First-principles data

Calculations on the (101) surface of Cd3ZnSn4As8 (P-4) with r²SCAN+rVV10 yield a γ$_{surf}$ of 0.8 J m⁻².

With Meep, on r²SCAN with the gap of HSE06, we obtain for Zn$_{3}$TiSn$_{2}$N$_{6}$ (Pmc2$_{1}$, orthorhombic) a wire-grid polarizer extinction ratio at 193 nm of 35.2 dB and a wire grid polarizer transmission (193 nm) of 24 %.